Simulation summary

Crystal & Space group & Theory & Remark & Net magnetic moment [μB per atom] \\
\hline
BaCrHO2 & Cm & r2SCAN & - & 0.00 \\
rhombohedral IrTlF$_6$ & R$\bar{3}$m, no. 166 & r2SCAN & - & 0.00 \\
CsAlMo2O8 & P-3 & r2SCAN & - & 0.00 \\
trigonal Li$_2$NaAs & P$\bar{3}$m1, no. 164 & r2SCAN+rVV10 & - & 0.00 \\
NaZrAsS & R3m & HSE06 & - & 0.00 \\
cubic AuZnF$_3$ & Pm$\bar{3}$m, no. 221 & PBE & - & 0.00 \\
tetragonal AlInBeTe$_4$ & I$\bar{4}$, no. 82 & HSEsol & - & 0.00 \\
cubic Ni$_2$Si$_3$P & Pn$\bar{3}$m, no. 224 & PBE & - & 0.00 \\
orthorhombic MnO(OH) (manganese(III) oxyhydroxide) & Pna2$_1$, no. 33 & r2SCAN+U+rVV10 & the magnetic order is undecided & 1.00 \\
tetragonal TaZrTe & P4/nmm, no. 129 & r2SCAN+rVV10 & - & 0.00 \\
hexagonal PtCa & P6$_3$/mmc, no. 194 & r2SCAN & - & 0.00 \\
monoclinic MnNaS$_2$ & C2/m, no. 12 & r2SCAN & - & 0.00 \\
monoclinic Sr$_2$SbF$_7$ & C2/c, no. 15 & PBE & - & 0.00 \\
rhombohedral SnKBr$_5$ & R32, no. 155 & r2SCAN+rVV10 & - & 0.00 \\
rhombohedral Bi$_2$Ge$_3$Te$_6$ & R3m, no. 160 & r2SCAN+rVV10 & - & 0.00 \\
orthorhombic RhBa$_2$NaO$_6$ & Imm2, no. 44 & r2SCAN & - & 0.00 \\
monoclinic MnNaF$_4$ & C2/m, no. 12 & r2SCAN & the magnetic order is undecided & 0.67 \\
monoclinic AlTeI$_7$ & Pc, no. 7 & r2SCAN+D4 & - & 0.00 \\
monoclinic Fe$_2$RbCl$_2$F$_5$ & P2$_1$/m, no. 11 & r2SCAN+rVV10 & - & 0.00 \\
monoclinic PbB$_{26}$O$_{40}$ & C2, no. 5 & HSE06 & - & 0.00 \\
double perovskite WCdBa$_2$O$_6$ & - & r2SCAN+U & - & 0.00 \\
tetragonal OsRb$_2$O$_2$Cl$_4$ & I4/mmm, no. 139 & r2SCAN+rVV10 & - & 0.00 \\
orthorhombic CoZrCaSi & Pmc2$_1$, no. 26 & r2SCAN & - & 0.00 \\
orthorhombic Zr$_2$HfSi$_3$O$_{12}$ & Fddd, no. 70 & r2SCAN & - & 0.00 \\